Simulation summary

Crystal & Symmetry & Case & Theory & Remark & Result \\
\hline
ZrScSi & P4/nmm, tetragonal & - & r²SCAN & - & a 4.060 Å; cell parameter along the c axis 7.463 Å; crystal density 4.435 g/cc; average nearest-neighbour interatomic distance 2.830 Å; smallest interatomic separation 2.810 Å \\
GeO & - & F substituting for O in a sheet, 1 in 16 & HSE06 & doubtful & vacuum work function 4.4 eV \\
Ti2WNb2C5 & R3m & neutral C vacancy (next to 3 Nb and 3 Ti), 40-atom cell & r2SCAN+SOC & - & near-Fermi-level density of states (DOS, window half-width ≈ 0.4 eV) 0.295 states/eV per atom \\
Bi$_3$TiBa & P6$_3$/mmc, hexagonal & Sr replacing Ba, substitution level 1/6 & PBEsol & - & substitution energy 0.5 eV \\
FeMnSr$_2$O$_6$ & P4/mmm, tetragonal & - & OFR2 & - & near-Fermi-level density of states (DOS, window half-width ≈ 0.4 eV) 0.219 states/eV per atom; DOS spin polarization near E$_F$ 3.04 %; maximum atom-resolved spin moment 2.918 Bohr magnetons \\
BaCaAg2Zn2 & P-3m1 & - & LDA & doubtful: it includes the strain energy of another functional's geometry & enthalpy of formation -0.2 eV per atom \\
Ga7AlP4As4 & R3m & neutral As vacancy (site 1 of 4), 48-atom cell & HSE06 & doubtful & computed largest E$_g$ near the Fermi energy 0.534 eV; total spin moment m$_s$ of the cell 1 Bohr magnetons; maximum atom-resolved spin moment 0.128 Bohr magnetons \\
PdV$_5$(100) slab & C2/m, monoclinic & film 17.7 angstroms in thickness & r2SCAN+D3(BJ) & - & near-Fermi-level density of states (DOS, window half-width ≈ 0.2 eV) 0.909 states/eV per atom \\
In$_6$As$_5$P & P31m, trigonal & - & r²SCAN & - & polycrystalline transverse sound velocity 2.335 km s⁻¹; Debye temperature Θ$_D$ from the average sound velocity 255.3 K \\
NiSe$_2$ & P-3m1, trigonal & 2D form, 5-layer stack & LDA (VWN) & - & near-Fermi-level density of states (DOS, window half-width ≈ 0.2 eV) 0.483 states/eV per atom \\
Hf3Si & I4/mmm & neutral Hf vacancy (site 2 of 2), 36-atom cell, Hf-rich & PET-OMat-S (machine-learned potential) & - & formation enthalpy 0.7 eV \\
CdBa$_2$PoO$_6$ & Fm-3m, cubic & P replacing Po, substitution level 1/4 & AM05 & - & total spin moment m$_s$ of the cell 1.074 Bohr magnetons; maximum atom-resolved spin moment 0.153 Bohr magnetons \\
BiCuCaBaO$_5$ & P4mm, tetragonal & - & SCAN+rVV10 & - & maximum atom-resolved spin moment 0.008 Bohr magnetons \\
Al$_2$AgTi(100) slab & I-4m2, tetragonal & film 3.9 angstroms in thickness & r²SCAN & - & near-Fermi-level density of states (DOS, window half-width ≈ 0.2 eV) 1.270 states/eV per atom \\
NiK$_3$O$_2$(100) slab & P4$_2$/mnm, tetragonal & film 9.0 angstroms in thickness & r2SCAN+rVV10 & - & maximum atom-resolved spin moment 0.855 Bohr magnetons \\
Sn$_7$Ge$_2$Si$_5$ & R3m, rhombohedral & Al replacing Ge (next to 1 Si and 3 Sn), substitution level 1/6 & rev-vdW-DF2 & - & near-Fermi-level density of states (DOS, window half-width ≈ 0.4 eV) 0.114 states/eV per atom \\